Computed values

When the reaction O-H* + Ru(PhEt)(Et-chd) → O-Ru(PhEt)(Et-chd·H)* (Ru(PhEt)(Et-chd) = (1-ethyl-1,4-cyclohexadiene)(ethylbenzene)ruthenium) at a full inhibitor layer of butylphosphonic acid (bound by BuPO3H2 + OH* → PC4H10O3* + H2O; 3.4 per nm²) on OH-terminated amorphous SiO2 (4.1 OH nm⁻²) (surface cell area 1.45 nm², p = 10 Pa) is calculated with transition-state theory on optB88-vdW//r²SCAN+rVV10 (remark: not checked against measurements; a structure isn't fully relaxed; from a constrained structure, not a true saddle; one patch of a glass that a learned potential made; the final products' energy is unknown; the slab has a lower form; with estimated vibrations), the log10 of the site-normalized net reaction rate in s⁻¹ at 150 °C, with competing channels neglected is -65.5, the log10 of the site-normalized net reaction rate in s⁻¹ at 250 °C, with competing channels neglected is -53.4 and the log10 of the site-normalized net reaction rate in s⁻¹ at 350 °C, with competing channels neglected is -45.2.